Calculated properties

Q: What does hybrid DFT (HSE06) give for a defect pair of substitutional As and substitutional Al in silicon-I (ground-state structure at each charge state q)?
A: The formation energy relative to the unstrained crystal at -1.5% hydrostatic volume strain, defect charge 0 is 64 meV, the formation energy relative to the unstrained crystal at +1.5% hydrostatic volume strain, defect charge 0 is -64 meV, the E_f(ε) − E_f(0) for charge state q = 0, biaxial strain ε = -2% in the (001) plane, most favorable orientation is 102 meV, the E_f(ε) − E_f(0) for charge state q = 0, biaxial strain ε = +2% in the (001) plane, most favorable orientation is -112 meV, the ΔE_form (-1% strain, uniaxial stress ∥ [110], q = 0, most stable orientation) is 22 meV and the ΔE_form (+1% strain, uniaxial stress ∥ [110], q = 0, most stable orientation) is -28 meV.

Task: estimate the hybrid DFT (HSE06) result for a Cr-on-Si substitution in 4H-silicon carbide (ground-state structure at each charge state q) (remark: not checked against measurements).
Answer: ΔE_f (q = +1, E_F = E_VBM) at a hydrostatic volume change ΔV/V_0 = -1.5% 23 meV, ΔE_f (q = +1, E_F = E_VBM) at a hydrostatic volume change ΔV/V_0 = +1.5% -23 meV, formation energy at -2% (001) biaxial strain relative to the unstrained crystal, charge state +1, Fermi level at the valence band maximum 126 meV and ΔE_form (-1% strain, uniaxial stress ∥ [100], q = +1, E_F at VBM, most stable orientation) 69 meV

Q: What does DFT (PBEsol) give for substitutional Mo in bcc tungsten (remark: this method missed its lab check)?
A: The hydrostatic strain-induced shift in formation energy at ΔV/V = -1.5% is -11 meV, the hydrostatic strain-induced shift in formation energy at ΔV/V = +1.5% is 10 meV, the change in defect formation energy at -2% biaxial strain in the (110) plane is -23 meV, the change in defect formation energy at +2% biaxial strain in the (110) plane is 10 meV, the formation energy relative to the unstrained crystal at -1% strain under [100] uniaxial stress is -3 meV and the formation energy relative to the unstrained crystal at +1% strain under [100] uniaxial stress is 3 meV.

Q: What does hybrid DFT (HSE06) give for a Hg-on-Si substitution in low quartz (silicon dioxide) (ground-state structure at each charge state q) (remark: not checked against measurements)?
A: The ΔE_f (q = -2, E_F = E_VBM) at a hydrostatic volume change ΔV/V_0 = -1.5% is 77 meV, the ΔE_f (q = -2, E_F = E_VBM) at a hydrostatic volume change ΔV/V_0 = +1.5% is -81 meV, the formation energy at -2% (001) biaxial strain relative to the unstrained crystal, charge state -2, Fermi level at the valence band maximum is 206 meV, the ΔE_form (-1% strain, uniaxial stress ∥ [100], q = -2, E_F at VBM, most stable orientation) is 8 meV and the ΔE_form (+1% strain, uniaxial stress ∥ [100], q = -2, E_F at VBM, most stable orientation) is -111 meV.

Q: What does hybrid DFT (HSE06) give for a P-on-O substitution in β-gallia (ground-state structure at each charge state q) (remark: not checked against measurements)?
A: The ΔE_f (q = -1, E_F = E_VBM) at a hydrostatic volume change ΔV/V_0 = -1.5% is 258 meV, the ΔE_f (q = -1, E_F = E_VBM) at a hydrostatic volume change ΔV/V_0 = +1.5% is -252 meV, the formation energy at -2% (001) biaxial strain relative to the unstrained crystal, charge state -1, Fermi level at the valence band maximum is 236 meV, the formation energy at +2% (001) biaxial strain relative to the unstrained crystal, charge state -1, Fermi level at the valence band maximum is -359 meV, the strain-induced shift in formation energy for charge state q = -1 with E_F at the valence band maximum, uniaxial stress along [100], ε = -1% is -3 meV and the strain-induced shift in formation energy for charge state q = -1 with E_F at the valence band maximum, uniaxial stress along [100], ε = +1% is 2 meV.

Task: estimate the hybrid DFT (HSE06) result for a Ru interstitial defect in ZB gallium(III) arsenide (ground-state structure at each charge state q).
Answer: ΔE_f (q = +2, E_F = E_VBM) at a hydrostatic volume change ΔV/V_0 = -1.5% 44 meV, ΔE_f (q = +2, E_F = E_VBM) at a hydrostatic volume change ΔV/V_0 = +1.5% -39 meV, change in defect formation energy at -2% biaxial strain in the (001) plane, most favorable orientation, charge state +2, Fermi level at the VBM 230 meV, change in defect formation energy at +2% biaxial strain in the (001) plane, most favorable orientation, charge state +2, Fermi level at the VBM 216 meV, ΔE_form (-1% strain, uniaxial stress ∥ [110], q = +2, E_F at VBM, most stable orientation) 134 meV and ΔE_form (+1% strain, uniaxial stress ∥ [110], q = +2, E_F at VBM, most stable orientation) 52 meV

Q: What does DFT (PBEsol) give for a Ga-on-Al substitution in β-nickel monoaluminide (remark: not checked against measurements)?
A: The hydrostatic strain-induced shift in formation energy at ΔV/V = -1.5% is 4 meV, the hydrostatic strain-induced shift in formation energy at ΔV/V = +1.5% is -3 meV, the change in defect formation energy at -2% biaxial strain in the (001) plane is -2 meV, the change in defect formation energy at +2% biaxial strain in the (001) plane is -10 meV, the formation energy relative to the unstrained crystal at -1% strain under [100] uniaxial stress is 0 meV and the formation energy relative to the unstrained crystal at +1% strain under [100] uniaxial stress is -1 meV.

Q: What does hybrid DFT (HSE06) give for interstitial O in α-aluminium oxide (ground-state structure at each charge state q) (remark: the supercell may bias an open shell's anisotropy; not checked against measurements)?
A: The ΔE_f (q = +1, E_F = E_VBM) at a hydrostatic volume change ΔV/V_0 = -1.5% is 244 meV, the ΔE_f (q = +1, E_F = E_VBM) at a hydrostatic volume change ΔV/V_0 = +1.5% is -239 meV, the formation energy at -2% (001) biaxial strain relative to the unstrained crystal, charge state +1, Fermi level at the valence band maximum is 585 meV, the formation energy at +2% (001) biaxial strain relative to the unstrained crystal, charge state +1, Fermi level at the valence band maximum is -349 meV, the ΔE_form (-1% strain, uniaxial stress ∥ [100], q = +1, E_F at VBM, most stable orientation) is 76 meV and the ΔE_form (+1% strain, uniaxial stress ∥ [100], q = +1, E_F at VBM, most stable orientation) is -110 meV.

Task: estimate the hybrid DFT (HSE06) result for a defect pair of a C-on-Si substitution and a B-on-Si substitution in β-silicon nitride (ground-state structure at each charge state q) (remark: the pair may not be bound; not checked against measurements).
Answer: ΔE_f (q = -1, E_F = E_VBM) at a hydrostatic volume change ΔV/V_0 = -1.5% -449 meV, ΔE_f (q = -1, E_F = E_VBM) at a hydrostatic volume change ΔV/V_0 = +1.5% 430 meV, formation energy at -2% (001) biaxial strain relative to the unstrained crystal, charge state -1, Fermi level at the valence band maximum -981 meV, formation energy at +2% (001) biaxial strain relative to the unstrained crystal, charge state -1, Fermi level at the valence band maximum 876 meV, ΔE_form (-1% strain, uniaxial stress ∥ [100], q = -1, E_F at VBM, most stable orientation) -152 meV and ΔE_form (+1% strain, uniaxial stress ∥ [100], q = -1, E_F at VBM, most stable orientation) 123 meV

Task: estimate the hybrid DFT (HSE06) result for a Ge-on-Si substitution in disilicon dinitride oxide (Si2N2O) (Cmc2_1) (ground-state structure at each charge state q) (remark: not checked against measurements).
Answer: formation energy relative to the unstrained crystal at -1.5% hydrostatic volume strain, defect charge 0 55 meV, formation energy relative to the unstrained crystal at +1.5% hydrostatic volume strain, defect charge 0 -62 meV, strain-induced shift in formation energy under -2% in-plane biaxial strain on (001), charge state q = 0 101 meV, strain-induced shift in formation energy under +2% in-plane biaxial strain on (001), charge state q = 0 -163 meV, ΔE^f (q = 0, σ ∥ [100], ε = -1%) 26 meV and ΔE^f (q = 0, σ ∥ [100], ε = +1%) -30 meV

Q: What does hybrid DFT (HSE06) give for a defect pair of a vacant Si site and a B-on-Ge substitution in zinc-blende SiGe (F-43m) (ordered phase of the alloy, minimum-energy defect configuration at each q) (remark: not checked against measurements)?
A: The ΔE_f (q = +1, E_F = E_VBM) at a hydrostatic volume change ΔV/V_0 = -1.5% is -163 meV, the ΔE_f (q = +1, E_F = E_VBM) at a hydrostatic volume change ΔV/V_0 = +1.5% is 136 meV, the change in defect formation energy at +2% biaxial strain in the (001) plane, most favorable orientation, charge state +1, Fermi level at the VBM is 338 meV, the ΔE_form (-1% strain, uniaxial stress ∥ [110], q = +1, E_F at VBM, most stable orientation) is -69 meV and the ΔE_form (+1% strain, uniaxial stress ∥ [110], q = +1, E_F at VBM, most stable orientation) is 44 meV.

Task: estimate the hybrid DFT (HSE06) result for a defect pair of interstitial O and a H interstitial defect in hafnium dioxide (HfO2) (Pca2_1) (ground-state structure at each charge state q) (remark: not checked against measurements).
Answer: ΔE_f (q = +1, E_F = E_VBM) at a hydrostatic volume change ΔV/V_0 = -1.5% 176 meV, ΔE_f (q = +1, E_F = E_VBM) at a hydrostatic volume change ΔV/V_0 = +1.5% -182 meV, formation energy at -2% (001) biaxial strain relative to the unstrained crystal, charge state +1, Fermi level at the valence band maximum 187 meV, formation energy at +2% (001) biaxial strain relative to the unstrained crystal, charge state +1, Fermi level at the valence band maximum -176 meV, strain-induced shift in formation energy for charge state q = +1 with E_F at the valence band maximum, uniaxial stress along [100], ε = -1% 55 meV and strain-induced shift in formation energy for charge state q = +1 with E_F at the valence band maximum, uniaxial stress along [100], ε = +1% -53 meV